Simulation summary

strontium fluoride (space group No. 225), fluorite structure, (111)[11-2] shear, other stress components relaxed; r²SCAN (remark: past the first instability in r2SCAN); volume change (at 24.5% shear strain) 1.4 %; volume change (at 28% shear strain) 2.2 %; volume change (at 31.5% shear strain) 3.5 %; volume change (at 32.4% shear strain) 3.9 %; volume change (at 33.2% shear strain) 4.6 %; volume change (at 35% shear strain) 6.5 %
titanium monosilicide (space group No. 62), unsupported 1.45-nm-thick nanosheet with (010) faces, made, 8-monolayer film, J ∥ [001], 300 K; RPBE on rescaled r2SCAN geometries (remark: not checked against measurements); ballistic conductance per width (Fermi level shifted by -0.2 eV) 4.76 G₀/nm; ballistic conductance per width (Fermi level shifted by -0.1 eV) 3.65 G₀/nm; ballistic conductance per width (Fermi level shifted by +0.1 eV) 5.87 G₀/nm; ballistic conductance per width (Fermi level shifted by +0.2 eV) 7.26 G₀/nm